Task: estimate the r2SCAN+rVV10 result for cerium-doped tetragonal-phase Hf0.5Zr0.5O2 (P42/nmc), doping level 12.5% of cation sites (εxx = εyy = 0% referred to the polar phase's (111) plane, this phase's own lowest-energy orientation, one SQS realization, Hf14Zr14Ce4O64) (remark: the tetragonal cell is distorted, and is tetragonal only on average).
Answer: effective coordination number of Ce 7.5